DFT results

ωB97M-V//r2SCAN+rVV10 gives an inhibitor layer of methoxytrimethylsilane (bound by SiMe3(OMe) + H* → SiC3H9* + CH4O) on amorphous SiO2 with 4.1 OH per nm² (1.45 nm² cell) (remark: r2SCAN+rVV10 missed its lab check on layers' densities and losses; one patch of a glass that a learned potential made; the slab has a lower form; this layer may not form) an areal density at saturation (limit: no sites left, or further molecules bound more than 0.5 eV less strongly than the first) of 2.8 molecules per nm².
ωB97M-V//r2SCAN+rVV10 gives an inhibitor layer of 2,2,6,6-tetramethyl-3,5-heptanedione (enol) (bound by Hthd + NH2* → C11H19O2* + NH3) on a-Si3N4 surface bearing 4.3 NH2 groups and 4.3 NH groups per nm² (slab cell with a surface area of 1.16 nm²) (remark: r2SCAN+rVV10 missed its lab check on layers' densities and losses; one patch of a glass that a learned potential made; the slab has a lower form; this layer may not form) an areal density at saturation (limit: no sites left, or further molecules bound more than 0.6 eV less strongly than the first) of 1.7 molecules per nm².
rev-vdW-DF2//r2SCAN+rVV10 gives an inhibitor layer of methanesulfonic acid (bound by MeSO3H → CH3SO3* + ½ H2) on bare W(110) (1.48 nm² cell) (remark: r2SCAN+rVV10 missed its lab check on layers' densities and losses) an areal density at saturation (limit: no sites left, or further molecules bound more than 2.0 eV less strongly than the first) of 5.4 molecules per nm².
RPBE//r2SCAN+rVV10 predicts that an inhibitor layer of hexamethyldisilazane (bound by SiMe3(NHSiMe3) → SiC3H10N* + SiC3H9*) on bare (110) face of molybdenum (slab cell with a surface area of 1.54 nm²) (remark: r2SCAN+rVV10 missed its lab check on layers' densities and losses) has an areal density at saturation (limit: no sites left, or further molecules bound more than 0.8 eV less strongly than the first) of 1.3 molecules per nm².